[PET-MAD-S 1.6 (machine-learned potential)] Ti3S4 (P63/m, #176): c44 = 62.90 GPa, νH = 0.215, polycrystalline longitudinal elastic wave velocity vl = 6.333 km s⁻¹, shear sound speed (polycrystalline) = 3.815 km s⁻¹, θD from the mean sound velocity = 472.0 K
[MACE-MPA-0 (machine-learned potential)] Al6GaN7 (R3m, #160): c44 = 98.37 GPa, νH = 0.259, Vickers hardness HV from an empirical formula = 17.08 GPa
[PET-OMAD-S (machine-learned potential)] In2PSb (R3m, #160): c44 = 18.75 GPa, νH = 0.312, Vickers hardness HV from an empirical formula = 3.239 GPa
[PET-OMat-S (machine-learned potential)] zinc silicon nitride (P3m1, #156): c44 = 72.77 GPa
[PET-OMat-S (machine-learned potential)] Fe2Co3Ga (P4/mmm): c44 = 118.4 GPa
[PET-OMAD-S+D3(BJ) (machine-learned potential)] Mg4AsBr3Cl2 (P-62m, #189): c44 = 17.21 GPa, max. Γ phonon freq. (computed cell) = 323.2 cm-1, energy relative to the composition-weighted average of Mg4AsCl5 and Mg4AsBr5 in their P-62m forms = -11.31 meV atom⁻¹, νH = 0.371, polycrystalline longitudinal elastic wave velocity vl = 3.916 km s⁻¹, shear sound speed (polycrystalline) = 1.772 km s⁻¹
[PBEsol] Cd2SeTe (P3m1, #156): c44 = 11.76 GPa, νH = 0.360, polycrystalline longitudinal elastic wave velocity vl = 3.336 km s⁻¹, shear sound speed (polycrystalline) = 1.558 km s⁻¹, θD from the mean sound velocity = 166.1 K
[PET-OMAD-S+D3(BJ) (machine-learned potential)] GaInCdSe4 (I-4, #82): c44 = 27.76 GPa, max. Γ phonon freq. (computed cell) = 256.6 cm-1, νH = 0.296, polycrystalline longitudinal elastic wave velocity vl = 3.414 km s⁻¹, shear sound speed (polycrystalline) = 1.837 km s⁻¹, θD from the mean sound velocity = 208.6 K
[MACE-MPA-0 (machine-learned potential)] Ta3Hf2C5 (I4/mmm, #139): c44 = 203.2 GPa, νH = 0.227, polycrystalline longitudinal elastic wave velocity vl = 6.844 km s⁻¹, shear sound speed (polycrystalline) = 4.067 km s⁻¹, θD from the mean sound velocity = 591.6 K
[PET-MAD-S 1.6+D3(BJ) (machine-learned potential)] In5P3As2 (R3m, #160): c44 = 23.81 GPa
[MACE-MPA-0 (machine-learned potential)] AlGa2InO6 (R3, #146): c44 = 72.33 GPa, max. Γ phonon freq. (computed cell) = 644.2 cm-1, energy relative to the composition-weighted average of In3AlO6 and Ga3AlO6 in their R3 forms = 14.95 meV atom⁻¹, νH = 0.307, polycrystalline longitudinal elastic wave velocity vl = 7.014 km s⁻¹, shear sound speed (polycrystalline) = 3.704 km s⁻¹
[PBEsol] In5As2Sb3 (R3m, #160): c44 = 19.43 GPa, νH = 0.302, Vickers hardness HV from an empirical formula = 3.202 GPa, polycrystalline longitudinal elastic wave velocity vl = 3.643 km s⁻¹, shear sound speed (polycrystalline) = 1.939 km s⁻¹, θD from the mean sound velocity = 203.0 K
[PET-OMAD-S (machine-learned potential)] CdPb4Te5 (I4/m, #87): c44 = 9.43 GPa, νH = 0.298, polycrystalline longitudinal elastic wave velocity vl = 2.886 km s⁻¹, shear sound speed (polycrystalline) = 1.547 km s⁻¹, θD from the mean sound velocity = 161.9 K
[SevenNet-l3i5+D3(BJ) (machine-learned potential)] RbCs3O2 (R-3m, #166): c44 = 2.58 GPa, max. Γ phonon freq. (computed cell) = 251.9 cm-1, νH = 0.358, polycrystalline longitudinal elastic wave velocity vl = 2.170 km s⁻¹, shear sound speed (polycrystalline) = 1.021 km s⁻¹, θD from the mean sound velocity = 105.8 K
[MACE-MPA-0 (machine-learned potential)] WGeSi (I4mm): c44 = 140.4 GPa
[PET-OMAD-S+D3(BJ) (machine-learned potential)] MoSeTe (P63mc): c44 = 34.42 GPa, νH = 0.254
[r2SCAN] MoO3 (P4/nmm): c44 = 42.49 GPa, νH = 0.221, polycrystalline longitudinal elastic wave velocity vl = 6.955 km s⁻¹, shear sound speed (polycrystalline) = 4.165 km s⁻¹, θD from the mean sound velocity = 566.4 K [experimental value: MoO3 (Pnma): Debye temperature 340 K (calorimetric, specific heat)]
[PET-OMat-S (machine-learned potential)] CoFeSc2O6 (R3, #146): c44 = 95.50 GPa, max. Γ phonon freq. (computed cell) = 633.3 cm-1
[PET-MAD-S 1.6 (machine-learned potential)] Sn2GeSeTe2 (P3m1): c44 = 25.59 GPa, νH = 0.232
[MACE-MPA-0 (machine-learned potential)] MgZnHg6SeSTe6 (R3m): c44 = 12.66 GPa, max. Γ phonon freq. (computed cell) = 256.8 cm-1, energy relative to the composition-weighted average of Zn2Hg6SeSTe6 and Mg2Hg6SeSTe6 in their R3m forms = 4.491 meV atom⁻¹, νH = 0.326, polycrystalline longitudinal elastic wave velocity vl = 2.904 km s⁻¹, shear sound speed (polycrystalline) = 1.476 km s⁻¹
[PET-OMat-S (machine-learned potential)] AgCo (P-6m2, #187): c44 = 32.19 GPa
[PET-MAD-S 1.6 (machine-learned potential)] NbSi2C3 (P3m1): c44 = 79.54 GPa
[EAM (force field)] Ni2Pt2Fe (R-3m, #166): c44 = 53.13 GPa, νH = 0.357, polycrystalline longitudinal elastic wave velocity vl = 4.067 km s⁻¹, shear sound speed (polycrystalline) = 1.916 km s⁻¹, θD from the mean sound velocity = 274.7 K
[r2SCAN] anatase TiO2 (I41/amd): c44 = 50.34 GPa, νH = 0.359, polycrystalline longitudinal elastic wave velocity vl = 8.527 km s⁻¹, shear sound speed (polycrystalline) = 3.997 km s⁻¹, θD from the mean sound velocity = 595.2 K [experimental value: TiO2 (phase not stated): Poisson's ratio 0.28 (polycrystal, 298 K); TiO2 (rutile, P42/mnm): longitudinal speed of sound 9.21 km/s (isotropic polycrystalline average), transverse speed of sound 5.04 km/s, Debye temperature 760 K]
[PET-OMAD-S (machine-learned potential)] Mo3TiN4 (P-6m2, #187): c44 = 213.8 GPa, νH = 0.235
[PBEsol] Cd2InGa3O8 (R-3m): c44 = 46.70 GPa, max. Γ phonon freq. (computed cell) = 656.5 cm-1, νH = 0.349, polycrystalline longitudinal elastic wave velocity vl = 5.911 km s⁻¹, shear sound speed (polycrystalline) = 2.848 km s⁻¹, θD from the mean sound velocity = 415.6 K
[r2SCAN] AlGaN2 (P3m1, #156): c44 = 106.6 GPa, νH = 0.250, polycrystalline longitudinal elastic wave velocity vl = 8.798 km s⁻¹, shear sound speed (polycrystalline) = 5.077 km s⁻¹, θD from the mean sound velocity = 757.0 K
[PET-MAD-S 1.6+D3(BJ) (machine-learned potential)] InGaSb2 (P3m1): c44 = 20.54 GPa, νH = 0.274, Vickers hardness HV from an empirical formula = 3.709 GPa, polycrystalline longitudinal elastic wave velocity vl = 3.734 km s⁻¹, shear sound speed (polycrystalline) = 2.085 km s⁻¹, θD from the mean sound velocity = 218.9 K
[PET-OMat-S+D3(BJ) (machine-learned potential)] InAl2P3 (P3m1): c44 = 34.68 GPa
[SevenNet-0 (machine-learned potential)] Zn5CdS3O3 (P3m1, #156): c44 = 17.89 GPa, max. Γ phonon freq. (computed cell) = 469.4 cm-1, energy relative to the composition-weighted average of CdZn5O6 and CdZn5S6 in their P3m1 forms = 94.39 meV atom⁻¹, νH = 0.359, polycrystalline longitudinal elastic wave velocity vl = 4.696 km s⁻¹, shear sound speed (polycrystalline) = 2.201 km s⁻¹